Compound; Space group; System; Method; Magnetic moment [μB per atom]; measured
CoPt; Pm-3m; at 4 GPa; rSCAN; 1.2; CoPt (tetragonal, P4/mmm) at ambient pressure: saturation moment per atom 1.18 μB (low temperature)